Computed values

clean (111) facet of Pt, inhibitor layer of trimethoxy(propyl)silane (bound by Si(nPr)(OMe)3 → SiC6H15O3* + ½ H2), 1.67 nm² supercell, coverage of 0.6 molecules/nm²
functional: r2SCAN+rVV10
average carbon–platinum distance for the bonds that attach the adsorbate to the surface: 2.09 Å
average oxygen–platinum distance for the bonds that attach the adsorbate to the surface: 2.34 Å
mean Bader (QTAIM) charge of a molecule's largest adsorbed fragment: 0.09 e
change in cell dipole moment relative to the uninhibited surface, positive with the positive end outward: 1.16 e Å